Simulation summary

When P2Pd (C2/c) (wavelength: 630, thickness: 600, diameter: 10, bias: 0.5, gap: HSE06, bands: semilocal) is calculated with HSE06, with r²SCAN's spin-orbit correction, the calculated photodiode band gap is 0.97 eV. When Lu4HfTi3O14 (Cc) is calculated with r²SCAN+U, the magnetic moment is 0.00 μ_B/atom. We ran r2SCAN on GeLiPd (P6_3/mmc) and found that its magnetic moment is 0.00 μ_B/atom. When Ge3Os4Re4Si10 (C2/c) is calculated with r2SCAN, the calculated density is 11.19 g/cm^3, the energy relative to competing phases is 52 meV atom⁻¹ and the E_coh is 6.05 eV atom⁻¹. We ran r2SCAN on Se2Sn2Ta (Fmm2) and found that its lowest of the three principal plasma energies is 2.66 eV, its ratio of the second-largest to the largest principal plasma energy is 0.85, its planar-surface αs is 35 %, its daylight transmittance at a film thickness of 10 nm is 35 %, its plasmonic quality factor −ε1/ε2 at 633 nm is 0.59 and its reflectance at 633 nm is 63 %. When CuScTe2 (P3m1) (temperature: 300) is calculated with Boltzmann equation in r²SCAN, the orientation-averaged phonon thermal conductivity at 300 K from r²SCAN Boltzmann transport calculations is 3.67 W m⁻¹ K⁻¹, the r2SCAN BTE phonon thermal conductivity κph in the direction of poorest heat conduction at 300 K is 3.09 W m⁻¹ K⁻¹, the max-to-min anisotropy ratio of the phonon thermal conductivity at 300 K from r²SCAN BTE calculations is 1.29, the mean phonon Γ/ω at 300 K (r2SCAN BTE) is 2.75 % and the proportion of κL due to wave-like phonon tunnelling at 300 K (Boltzmann equation, r2SCAN) is 2.73 %. We ran r²SCAN+rVV10 on AgAuO3 (C2) and found that its magnetic moment is 0.00 μ_B/atom. We ran r2SCAN on Bi3Ca4LaO (P4/mmm) and found that its calculated density is 6.04 g/cm^3, its energy relative to competing phases is 14 meV atom⁻¹ and its E_coh is 4.07 eV atom⁻¹.